Computed values

Within r²SCAN molecular dynamics, the recoil ejection of Cl from the surface of initially bare Mo(110), then modified (added Cl: 7.2 per nm²) (kick along the outward normal to the Cl atom, which has 3 Cl-Mo bonds to the surface and is outermost, 0.84 nm² cell at 0 K) (remark: this method missed its lab check on differences between elements' cohesive energies; the fragment may still share charge with the slab where its flight was stopped; from the kinematics of one elastic head-on hit from behind, so not a sputtering threshold) is found to have a minimum He ion energy to give the threshold recoil of 11.9 eV, a minimum Ne ion energy to give the threshold recoil of 4.70 eV, a minimum Ar ion energy to give the threshold recoil of 4.36 eV, a minimum Kr ion energy to give the threshold recoil of 5.20 eV, a minimum Xe ion energy to give the threshold recoil of 6.49 eV and a minimum electron energy to give the threshold recoil of 66.0 keV.
Within r²SCAN molecular dynamics, the recoil ejection of N from the surface of initially bare Cu(110), then modified (added N: 2.8 per nm²) (kick along the outward normal to the N atom, which has 4 N-Cu bonds to the surface and lies 0.02 Å below the highest atom, 0.72 nm² cell at 0 K) (remark: this method missed its lab check on differences between elements' cohesive energies; from the kinematics of one elastic head-on hit from behind, so not a sputtering threshold) is found to have a minimum He ion energy to give the threshold recoil of 7.39 eV, a minimum Ne ion energy to give the threshold recoil of 5.28 eV, a minimum Ar ion energy to give the threshold recoil of 6.65 eV, a minimum Kr ion energy to give the threshold recoil of 10.4 eV, a minimum Xe ion energy to give the threshold recoil of 14.7 eV and a minimum electron energy to give the threshold recoil of 31.6 keV.
Within r²SCAN molecular dynamics, the recoil ejection of Si from the surface of α-cristobalite SiO2(101) with 4.9 F per nm² (kick along the outward normal to the Si atom, which has 4 Si-O bonds to the surface and lies 2.44 Å below the highest atom, 1.63 nm² cell at 0 K) (remark: not checked against measurements; it probably has to squeeze past another atom; from the kinematics of one elastic head-on hit from behind, so not a sputtering threshold) is found to have a minimum He ion energy to give the threshold recoil of 70.8 eV, a minimum Ne ion energy to give the threshold recoil of 31.8 eV, a minimum Ar ion energy to give the threshold recoil of 31.9 eV, a minimum Kr ion energy to give the threshold recoil of 41.1 eV, a minimum Xe ion energy to give the threshold recoil of 53.2 eV and a minimum electron energy to give the threshold recoil of 305 keV.
Within r²SCAN molecular dynamics, the recoil ejection of Hf from the surface of m-HfO2(-111) (bare, then O exchanged for 2 F, 3.1/nm²) (kick along the outward normal to the Hf atom, which has 4 Hf-O and 3 Hf-F bonds to the surface and lies 1.78 Å below the highest atom, 1.31 nm² cell at 0 K) (remark: not checked against measurements; may be off, as the trajectory didn't conserve energy well; it passes close to another atom; from the kinematics of one elastic head-on hit from behind, so not a sputtering threshold) is found to have a minimum He ion energy to give the threshold recoil of 269 eV, a minimum Ne ion energy to give the threshold recoil of 63.2 eV, a minimum Ar ion energy to give the threshold recoil of 38.6 eV, a minimum Kr ion energy to give the threshold recoil of 26.5 eV, a minimum Xe ion energy to give the threshold recoil of 23.6 eV and a minimum electron energy to give the threshold recoil of 965 keV.